crystal; space group; theory; Fröhlich α (holes); stabilisation energy of the hole polaron [meV]; ⟨ħω_LO⟩ [meV]
SnSr4S5; I4; r2SCAN+rVV10 and r2SCAN; 3.81; 112; 28